Relaxed structures from a DFT study of the etch step SF4(g) → F (on 1 Ga) + SF3 (on 1 Sb) (SF4 breaking its S-F bond) on bare GaSb(110)

They can include metastable forms, forms that only their symmetry keeps from distorting, and reference structures, such as a clean host or a free molecule. Many lattices were held, and may come from another functional. Learned potentials proposed many of the starting structures, and made any amorphous part.

A slab (4 F, 30 Ga, 1 S and 30 Sb atoms), relaxed in r2SCAN+rVV10 with the first 24 atoms held:
65
Lattice="12.9496 0 0 0 12.209 0 0 0 25" pbc="T T F"
Sb 2.157 4.775 6.002
Sb 6.475 4.777 6
Sb 10.793 4.775 6.002
Sb 2.159 10.876 6
Sb 6.475 10.875 6.001
Sb 10.791 10.876 6
Ga 0 3.484 6.759
Ga 4.317 3.487 6.758
Ga 8.633 3.487 6.758
Ga 0 9.585 6.756
Ga 4.316 9.586 6.758
Ga 8.633 9.586 6.758
Sb 0 1.48 8.437
Sb 4.318 1.482 8.436
Sb 8.632 1.482 8.436
Ga 2.156 6.043 8.356
Ga 6.475 6.041 8.355
Ga 10.794 6.043 8.356
Sb 0 7.59 8.443
Sb 4.316 7.584 8.438
Sb 8.634 7.584 8.438
Ga 2.16 12.147 8.351
Ga 6.475 12.145 8.352
Ga 10.789 12.147 8.351
Ga 0 3.035 10.59
Ga 4.311 3.05 10.572
Ga 8.632 3.044 10.591
Sb 2.152 4.586 10.597
Sb 6.473 4.59 10.594
Sb 10.793 4.586 10.598
Ga 0.01 9.124 10.609
Ga 4.302 9.135 10.591
Ga 8.652 9.142 10.584
Sb 2.154 10.686 10.594
Sb 6.479 10.657 10.557
Sb 10.805 10.683 10.594
Sb 4.309 1.539 12.713
Sb 4.303 7.549 12.732
Sb 8.625 7.579 12.732
Ga 6.441 12.206 12.698
Sb 0.005 1.495 12.757
Sb 8.634 1.496 12.763
Ga 10.8 6.042 12.845
Sb 0.026 7.566 12.765
Ga 2.181 12.177 12.81
Ga 10.794 12.156 12.821
Ga 2.162 5.961 12.898
Ga 6.477 6.011 12.866
Ga 8.64 3.517 14.449
Ga 4.148 9.538 14.413
Ga 8.723 9.569 14.423
Ga 12.945 9.586 14.427
Ga 0.041 3.489 14.471
Ga 4.377 3.202 14.761
Sb 6.42 10.773 14.96
Sb 2.221 4.708 15.249
Sb 6.479 4.784 15.207
Sb 10.815 4.779 15.199
Sb 2.111 10.942 15.208
Sb 10.81 10.914 15.21
F 4.545 1.823 16.089
S 6.519 1.001 16.578
F 7.937 0.479 17.086
F 5.663 0.225 17.629
F 6.624 2.259 17.623

A slab (4 F, 30 Ga, 1 S and 30 Sb atoms), relaxed in r2SCAN+rVV10 with the first 24 atoms held:
65
Lattice="12.9496 0 0 0 12.209 0 0 0 25" pbc="T T F"
Sb 2.157 4.775 6.002
Sb 6.475 4.777 6
Sb 10.793 4.775 6.002
Sb 2.159 10.876 6
Sb 6.475 10.875 6.001
Sb 10.791 10.876 6
Ga 0 3.484 6.759
Ga 4.317 3.487 6.758
Ga 8.633 3.487 6.758
Ga 0 9.585 6.756
Ga 4.316 9.586 6.758
Ga 8.633 9.586 6.758
Sb 0 1.48 8.437
Sb 4.318 1.482 8.436
Sb 8.632 1.482 8.436
Ga 2.156 6.043 8.356
Ga 6.475 6.041 8.355
Ga 10.794 6.043 8.356
Sb 0 7.59 8.443
Sb 4.316 7.584 8.438
Sb 8.634 7.584 8.438
Ga 2.16 12.147 8.351
Ga 6.475 12.145 8.352
Ga 10.789 12.147 8.351
Ga 0.007 3.028 10.593
Ga 4.314 3.036 10.589
Ga 8.634 3.048 10.575
Sb 2.158 4.584 10.595
Sb 6.469 4.579 10.59
Sb 10.802 4.574 10.587
Ga 0 9.144 10.594
Ga 4.316 9.145 10.585
Ga 8.634 9.136 10.588
Sb 2.158 10.688 10.595
Sb 6.476 10.681 10.586
Sb 10.791 10.682 10.585
Sb 8.633 1.549 12.73
Sb 8.637 7.513 12.701
Sb 4.336 7.573 12.729
Sb 12.932 7.57 12.735
Sb 0.001 1.494 12.762
Sb 4.318 1.501 12.761
Ga 2.16 6.045 12.841
Ga 2.163 12.159 12.824
Ga 6.504 12.203 12.775
Ga 10.761 12.201 12.775
Ga 6.47 5.981 12.867
Ga 10.798 5.973 12.864
Ga 8.642 9.509 14.356
Ga 0.053 9.558 14.431
Ga 4.272 9.557 14.428
Ga 4.335 3.503 14.464
Ga 12.934 3.503 14.454
Ga 8.634 3.259 14.741
Sb 6.5 10.836 15.08
Sb 10.777 10.839 15.085
Sb 2.158 4.783 15.194
Sb 6.493 4.765 15.225
Sb 10.778 4.762 15.225
Sb 2.164 10.905 15.208
F 8.628 1.975 16.199
S 8.626 0.044 17.016
F 8.627 10.873 17.811
F 7.485 0.637 17.927
F 9.763 0.638 17.934

A slab (4 F, 30 Ga, 1 S and 30 Sb atoms), relaxed in r2SCAN+rVV10 with the first 24 atoms held:
65
Lattice="12.9496 0 0 0 12.209 0 0 0 25" pbc="T T F"
Sb 2.157 4.775 6.002
Sb 6.475 4.777 6
Sb 10.793 4.775 6.002
Sb 2.159 10.876 6
Sb 6.475 10.875 6.001
Sb 10.791 10.876 6
Ga 0 3.484 6.759
Ga 4.317 3.487 6.758
Ga 8.633 3.487 6.758
Ga 0 9.585 6.756
Ga 4.316 9.586 6.758
Ga 8.633 9.586 6.758
Sb 0 1.48 8.437
Sb 4.318 1.482 8.436
Sb 8.632 1.482 8.436
Ga 2.156 6.043 8.356
Ga 6.475 6.041 8.355
Ga 10.794 6.043 8.356
Sb 0 7.59 8.443
Sb 4.316 7.584 8.438
Sb 8.634 7.584 8.438
Ga 2.16 12.147 8.351
Ga 6.475 12.145 8.352
Ga 10.789 12.147 8.351
Ga 0.001 3.043 10.589
Ga 8.634 3.036 10.59
Ga 4.323 3.05 10.571
Sb 2.16 4.588 10.594
Sb 6.482 4.588 10.597
Sb 10.792 4.586 10.597
Ga 4.327 9.133 10.592
Ga 8.626 9.121 10.602
Ga 12.933 9.143 10.59
Sb 2.154 10.66 10.558
Sb 6.48 10.679 10.592
Sb 10.778 10.682 10.593
Sb 4.333 1.529 12.705
Sb 0.013 7.581 12.739
Sb 4.327 7.551 12.737
Ga 2.194 12.208 12.701
Sb 0 1.495 12.759
Sb 8.628 1.49 12.753
Ga 10.786 6.045 12.843
Sb 8.611 7.569 12.762
Ga 6.459 12.161 12.812
Ga 10.79 12.156 12.819
Ga 2.158 6.005 12.865
Ga 6.472 5.969 12.896
Ga 12.94 3.513 14.445
Ga 4.475 9.54 14.418
Ga 8.647 9.588 14.427
Ga 12.866 9.576 14.426
Ga 8.593 3.489 14.457
Ga 4.259 3.2 14.743
Sb 2.214 10.789 14.969
Sb 6.414 4.707 15.242
Sb 2.153 4.774 15.206
Sb 10.766 4.779 15.194
Sb 6.523 10.932 15.21
Sb 10.778 10.922 15.211
F 4.109 1.818 16.079
S 2.172 1.014 16.633
F 0.776 0.489 17.196
F 3.058 0.209 17.635
F 2.122 2.257 17.69

A slab (4 F, 30 Ga, 1 S and 30 Sb atoms), relaxed in r2SCAN+rVV10 with the first 24 atoms held:
65
Lattice="12.9496 0 0 0 12.209 0 0 0 25" pbc="T T F"
Sb 2.157 4.775 6.002
Sb 6.475 4.777 6
Sb 10.793 4.775 6.002
Sb 2.159 10.876 6
Sb 6.475 10.875 6
Sb 10.791 10.876 6
Ga 0 3.484 6.759
Ga 4.317 3.487 6.758
Ga 8.633 3.487 6.758
Ga 0 9.585 6.756
Ga 4.316 9.586 6.758
Ga 8.633 9.586 6.758
Sb 0 1.48 8.437
Sb 4.318 1.482 8.436
Sb 8.632 1.482 8.436
Ga 2.156 6.043 8.356
Ga 6.475 6.041 8.355
Ga 10.794 6.043 8.356
Sb 0 7.59 8.443
Sb 4.316 7.584 8.438
Sb 8.634 7.584 8.438
Ga 2.16 12.147 8.351
Ga 6.475 12.145 8.352
Ga 10.789 12.147 8.351
Ga 0.003 3.032 10.591
Ga 4.316 3.028 10.59
Ga 8.631 3.035 10.589
Sb 2.161 4.578 10.593
Sb 6.472 4.577 10.591
Sb 10.793 4.576 10.592
Ga 8.64 9.145 10.58
Ga 12.942 9.147 10.587
Ga 4.315 9.151 10.579
Sb 2.151 10.683 10.587
Sb 6.481 10.683 10.587
Sb 10.79 10.694 10.59
Sb 4.317 1.45 12.71
Sb 0.004 1.477 12.746
Sb 8.629 1.483 12.746
Sb 4.319 7.607 12.734
Sb 8.64 7.595 12.734
Sb 12.944 7.596 12.739
Ga 10.793 6.04 12.825
Ga 2.16 6.073 12.808
Ga 6.476 6.069 12.807
Ga 2.159 12.131 12.829
Ga 6.476 12.135 12.828
Ga 10.789 12.146 12.834
Ga 8.644 3.478 14.443
Ga 12.938 3.471 14.443
Ga 0.001 9.598 14.427
Ga 4.318 9.598 14.432
Ga 8.631 9.593 14.424
Ga 4.32 3.291 14.545
Sb 2.176 4.76 15.117
Sb 6.457 4.765 15.118
Sb 10.793 4.786 15.196
Sb 2.158 10.886 15.199
Sb 6.478 10.887 15.197
Sb 10.789 10.884 15.193
F 4.325 2.357 16.359
S 4.298 3.934 17.541
F 3.145 3.187 18.293
F 5.443 3.206 18.323
F 4.274 5.145 18.59
